Calculated properties

NaGaGeS₄ (space group I4̄, #82) by vdW-DF3-opt2 => harmonic mean of the directional hole effective masses 0.932 m_0
calcium magnesium selenide CaMgSe₂ (space group C2/m, #12) by r2SCAN => harmonic mean of the directional hole effective masses 0.447 m_0, maximum phonon frequency at Γ (simulation cell) 286.4 cm-1
GeC2N2S2 (space group P-1) by r2SCAN+rVV10 (remark: doubtful) => harmonic mean of the directional hole effective masses 1.110 m_0
CdZn₄SeTe₄ (space group R3m, #160) by TASK => harmonic mean of the directional hole effective masses 0.367 m_0
ZnIn4Sb4S (space group R3m) by HSE06 (remark: doubtful: the gap is so narrow that the bands may be inverted) => harmonic mean of the directional hole effective masses 0.070 m_0
YSc₂In₃Te₄S₂ (space group C2, #5) by r2SCAN+SOC => harmonic mean of the directional hole effective masses 0.359 m_0
Cs2TlCl3 (space group Immm) by HSE06 (remark: doubtful) => harmonic mean of the directional hole effective masses 1.449 m_0
indium aluminum sulfide InAlS₂ (space group Ima2, #46) by PBEsol => harmonic mean of the directional hole effective masses 0.499 m_0, GH 22.01 GPa, polycrystalline Young's modulus (Hill) 54.70 GPa, Poisson's ratio (Hill) 0.243, longitudinal wave velocity of the polycrystalline aggregate 4.178 km s⁻¹, polycrystalline shear wave velocity 2.435 km s⁻¹
calcium niobium oxide Ca₃Nb₂O₈ (space group C2/m, #12) by r2SCAN (remark: doubtful) => harmonic mean of the directional hole effective masses 2.472 m_0
magnesium cadmium zinc sulfide MgCd₄ZnS₆ (space group P3m1, #156) by PBEsol => harmonic mean of the directional hole effective masses 0.410 m_0, GH 18.69 GPa, polycrystalline Young's modulus (Hill) 50.96 GPa, C11 86.50 GPa, C12 50.76 GPa
barium strontium oxide BaSr₃O₈ (space group Immm, #71) by r2SCAN => harmonic mean of the directional hole effective masses 2.571 m_0, maximum phonon frequency at Γ (simulation cell) 936.5 cm-1
Rb₃PTe₄ (space group I4̄3m, #217) by HLE17 => harmonic mean of the directional hole effective masses 1.493 m_0
potassium rhodium selenide KRhSe₂ (space group R3m, #160) by PBEsol+SOC => harmonic mean of the directional hole effective masses 1.389 m_0
chromium tin oxide CrSnO₄ (space group P2₁3, #198) by r2SCAN => harmonic mean of the directional hole effective masses 2.602 m_0
sodium thallium selenide NaTlSe₂ (space group R3m, #160) by r2SCAN-L (remark: doubtful: the gap is so narrow that the bands may be inverted) => harmonic mean of the directional hole effective masses 0.656 m_0
Al₂In₂PAsSb₂ (space group Fmm2, #42) by TASK => harmonic mean of the directional hole effective masses 0.196 m_0